Computed values

Compound & System & Theory & Remark & Energy change on moving Al from the slab center to the given site (negative if downhill) [eV per Al] \\
\hline
free-standing rutile (P42/mnm) TiO2(110) slab with 6 cation layers & p(2×1), clean surfaces, 1 substitutional Al at Ti sites with 1 F at O sites per 38 Å² cell, dopants in the second cation layer from the surface & LDA on r2SCAN+rVV10 geometries & the same calculation in r2SCAN+rVV10 missed its lab check & -0.159 \\
7-cation-layer free-standing (0001) slab of hexagonal wurtzite GaN (P63mc) & p(2×2), +P face capped with 3 OH⁻ and −P face with 3 H⁺, 1 Al on Ga sites per 35 Å², dopants in the top cation layer of the −P face & r2SCAN+rVV10 & this method missed its lab check & -0.023 \\
a free-standing (001) film of 6 cation layers cut from antipolar orthorhombic (Pbca) ZrO2 & indexed on a 10.1 × 5.3 × 5.1 Å cell, bare, doped with 1 Al for Zr and 1 interstitial H per 53 Å² cell, dopants in the outermost cation layer & PBEsol on r2SCAN+rVV10 geometries & the same calculation in r2SCAN+rVV10 missed its lab check; includes a lasting rearrangement of the host with the dopants in the middle; includes a rearrangement of a face with the dopants in the middle & -1.536 \\
free-standing HfO2 slab (parent phase: polar orthorhombic Pca21, orientation: (010), cation layers: 6) & polar axis c, 2×1 cell, bare, doped with 2 Al for Hf and 1 O vacancy per 53 Å² cell, dopants in the second cation layer at the face with the higher vacuum level before doping & LDA on r2SCAN+rVV10 geometries & the same calculation in r2SCAN+rVV10 missed its lab check; the doped film is only metastable with the dopants in the middle & -0.083 \\